The (110) surface of Ca2LaCu (P4mm) (5.1 Å film) was studied in r2SCAN+SOC, where its E_vac − EF equals 2.77 eV.
the (100) SrRu₂SiP surface (I4mm, tetragonal) (6.2 Å film) was studied in DFT (r2SCAN), where its E_vac − EF equals 3.88 eV.
Within hybrid DFT (HSE06), the (010) YWO₄ surface (Cmmm, orthorhombic) (6.9 Å film) (remark: doubtful) is found to have an E_vac − EF of 3.76 eV.
Within DFT-LDA, the (111) CaTl₃ surface (Pm3̄m, cubic) (22.0 Å film) is found to have an E_vac − EF of 3.80 eV.
The (10-10) surface of Co5Pd (P-3m1) (8.8 Å film) was studied in hybrid DFT (HSE06) (remark: doubtful: the cells may be in different spin or electronic states, so their differences needn't come from the stated change), where its E_vac − EF equals 4.24 eV.
the (110) Heusler TiCo₂Al surface (6.1 Å film) was studied in DFT (PBEsol), where its E_vac − EF equals 4.61 eV.
the (100) ScRu₂P₂ surface (I4/mmm, tetragonal) (4.0 Å film) was studied in r2SCAN+SOC, where its E_vac − EF equals 4.66 eV.
Within hybrid DFT (HSE06), the (110) Sc₃Co₂Pd surface (P4/mmm, tetragonal) (6.7 Å film) (remark: doubtful) is found to have an E_vac − EF of 3.95 eV.
Within r2SCAN+rVV10, the (001) surface of NbMn4P2 (P42/mnm) (7.2 Å film) is found to have an E_vac − EF of 4.52 eV.
Within PBEsol+SOC, the (010) VPd₅ surface (Cmmm, orthorhombic) (5.7 Å film) is found to have an E_vac − EF of 4.71 eV.
The (110) surface of Sr5CaZn4 (P4/mmm) (10.9 Å film) was studied in r2SCAN+D3(BJ)-ATM, where its E_vac − EF equals 2.73 eV.
Within optB88-vdW, the (112̄0) YAuSi surface (P6₃mc, hexagonal) (10.6 Å film) is found to have an E_vac − EF of 3.90 eV.
A film with its surfaces parallel to the (0001) planes of Pt₂Cu (about 13 Å thick, with Au for the outermost Pt) was studied in hybrid DFT (HSE06) (remark: doubtful), where its E_vac − EF equals 4.91 eV.
Within DFT (PBEsol), the (010) Fe₂HfSi₂ surface (Pbcm, orthorhombic) (10.4 Å film) (remark: doubtful) is found to have an E_vac − EF of 4.22 eV.
Within hybrid DFT (HSE06), the (100) BaMgSnAs₂ surface (Cmc2₁, orthorhombic) (6.8 Å film) (remark: doubtful) is found to have an E_vac − EF of 3.48 eV.
A film with its surfaces parallel to the (110) planes of Fe₂CuAl₃ (about 8 Å thick) was studied in HSE12s (remark: doubtful), where its E_vac − EF equals 4.48 eV.